Calculated properties

Q: What does r2SCAN give for MgCuAl₂(0 0 1) in #63 (14.1 Å thick film)?
A: The average DOS within approximately ±0.2 eV of the Fermi level is 0.346 states/eV per atom.

Q: What does r2SCAN give for ordered Hf₀.₅Zr₀.₅TiN(1 0 0) in #65 (10.4 Å thick film)?
A: The average DOS within approximately ±0.2 eV of the Fermi level is 0.570 states/eV per atom.

Task: estimate the PBE result for PtSeTe(11-20) in #156 (5.9 Å thick film).
Answer: average DOS within approximately ±0.2 eV of the Fermi level 0.332 states/eV per atom

Q: What does PBE give for rock-salt indium monotelluride?
A: The average DOS within approximately ±0.2 eV of the Fermi level is 0.496 states/eV per atom.

Q: What does PBE give for cubic palladium diselenide(1 1 1) (10.9 Å thick film)?
A: The average DOS within approximately ±0.2 eV of the Fermi level is 0.706 states/eV per atom.

Task: estimate the PBEsol result for the (010) surface of TaNb2N3 in Cm (4.4 Å film).
Answer: average DOS within approximately ±0.2 eV of the Fermi level 0.897 states/eV per atom

Task: estimate the PBEsol result for CrCo(1 1 0) in #123 (8.6 Å thick film) (remark: doubtful).
Answer: average DOS within approximately ±0.2 eV of the Fermi level 1.306 states/eV per atom

Task: estimate the PBEsol result for a (0 1 0)-oriented surface of rammelsbergite (nickel diarsenide) in #58 (8.6 Å thick film).
Answer: average DOS within approximately ±0.2 eV of the Fermi level 0.483 states/eV per atom

Q: What does PBE give for ordered Ta₀.₅Nb₀.₅C(11-20) in #187 (7.4 Å thick film)?
A: The average DOS within approximately ±0.2 eV of the Fermi level is 0.536 states/eV per atom.

Task: estimate the PBE result for a (1 0 0)-oriented surface of CoB (cobalt monoboride) in #62 (7.7 Å thick film).
Answer: average DOS within approximately ±0.2 eV of the Fermi level 0.734 states/eV per atom

Task: estimate the PBE result for the (0001) surface of hcp Ru in P63/mmc (8.6 Å film).
Answer: average DOS within approximately ±0.2 eV of the Fermi level 1.267 states/eV per atom

Q: What does LDA give for RuWN₂(11-20) in #156 (8.5 Å thick film)?
A: The average DOS within approximately ±0.2 eV of the Fermi level is 0.528 states/eV per atom.